Calculated properties

We ran r2SCAN meta-GGA on La6YSe8 (lanthanum yttrium selenide) in Fm-3m and found that its bulk modulus is 63 GPa.
When the Ni-Ag-Ir compound NiAgIr6 in P4/mmm (on the lattice of PtAgIr6) is calculated with PET-OMat-S (machine-learned potential), the bulk modulus is 221 GPa.
When the Ta-Mo compound TaMo in C2/m is calculated with HSE06 hybrid DFT, the bulk modulus is 243 GPa.
When CsMg4N2As in P4/mmm is calculated with PET-MAD-S 1.6 (machine-learned potential), the bulk modulus is 42 GPa.
We ran MACE-MPA-0 (machine-learned potential) on Sn2Pb2SeS3 in Cmmm and found that its bulk modulus is 51 GPa.
When CaPb3 in Pm-3m is calculated with r2SCAN meta-GGA, the bulk modulus is 42 GPa.
When the Ir-Pt-Ni-Al compound IrPtNi2Al4 in I4mm is calculated with r2SCAN meta-GGA, the bulk modulus is 197 GPa.
We ran MACE-MPA-0 (machine-learned potential) on the Ti-W-Cu-Co compound TiW2CuCo8 in P3m1 and found that its bulk modulus is 203 GPa.
We ran r2SCAN meta-GGA on Cd3BeSeTe3 in Amm2 and found that its bulk modulus is 47 GPa.
When the Fe-Rh-Pt compound Fe5RhPt2 in P3m1 is calculated with MACE-MPA-0 (machine-learned potential), the bulk modulus is 158 GPa.
When AuAgCaSiTe3Se in P1 is calculated with PET-OMat-S (machine-learned potential), the bulk modulus is 16 GPa.
When CdZn3S4 in I-42m is calculated with DFT (PBEsol), the bulk modulus is 74 GPa.